Calculated properties

adsorbate-free Ru(0001), surface Ru atom (bonded to H and 9 Ru; level with the adsorbate-free surface's top heavy atom) beside intact adsorbed SiH2(NEt2)2, adsorbed at a surface density of 0.63 × 10¹⁴ per cm² | PBEsol ΔSCF on r²SCAN+rVV10 geometries (remark: its lab check passed, but had no case like this; at best metastable, as a reacted form is lower) | binding energy of the Ru 3d5/2 photoemission line (zero at the Fermi level, calibrated using one measured line): 279.69 eV | ΔBE(Ru 3d5/2) vs. the substrate peak: -0.30 eV